[HSE06] tetragonal AlCu2W [P4mm]: N(E) within ~0.2 eV of E_F = 0.316 states/eV per atom, average Fermi velocity = 5.879 10⁵ m/s